r2SCAN ΔSCF on HSE06 geometries predicts that an N atom (bonded to 2 Al at 1.83 to 2.02 Å and 2 Ga at 1.90 Å; 4.6 Å from the defect's centre; 1.3 Å into the Al0.25Ga0.75N from the interface at the N face (000-1) of Al0.25Ga0.75N) at an N vacancy (charge 0; spin moment 1 μB; 5.8 Å into the Al0.25Ga0.75N from the interface at the N face (000-1) of Al0.25Ga0.75N) in a stack of Si3N4/Al0.25Ga0.75N structure with polar interfaces (remark: atoms' shifts narrowly missed their lab check; one small model of the interface; the mean of any spin-split line) has a N 1s core-level shift (CLS) from the mean binding energy inside the Al0.25Ga0.75N in the absence of the defect of -0.27 eV.
r2SCAN ΔSCF on r2SCAN+rVV10 geometries predicts that an N atom (bonded to 2 H and N, and to Ga of the surface) of intact adsorbed N2H4 on bare In0.5Ga0.5As(110) (coverage 0.69 per nm²) (remark: not checked against measurements; the alloy is an ordered stand-in) has a N 1s binding energy shift relative to N bonded to 2 H and N in gas-phase N2H4 of -0.24 eV, an initial-state N 1s binding energy shift with respect to N bound to 2 H and another N in gaseous N2H4 of 2.66 eV and a core-hole screening contribution to the N 1s binding energy shift with respect to N bound to 2 H and another N in gaseous N2H4 of -2.90 eV.
HSE06 ΔSCF on r2SCAN geometries predicts that a vacancy on the phosphorus sublattice next to nitrogen substituting for phosphorus in GaP (charge +3, atom: N with 4 Ga at 1.95 to 2.11 Å, part of the defect) (remark: such values missed their lab check; one k-point can split like atoms by about 0.3 eV) has a N 1s XPS chemical shift vs. N on the P site (q = 0) of 0.93 eV.
HSE06 ΔSCF on r2SCAN+rVV10 geometries gives an N atom (bonded to N and O) of intact adsorbed N2O on bare β-Si3N4(0001) (coverage 0.67 per nm²) (remark: not checked against measurements; the surface is metastable, as it has a lower form; less sure, as electrons probably drifted into a level that the hole pulls down) a core-level N 1s binding-energy shift (relative to N bonded to N and O in gaseous N2O) of -5.92 eV.